| compound | space group | case | method | density of states within about 0.4 eV of the Fermi energy [states/eV per atom] |
|---|---|---|---|---|
| LaPt2Si2 | I4/mmm, tetragonal | La_i×, supercell of 25 atoms | DFT (PBEsol) | 0.361 |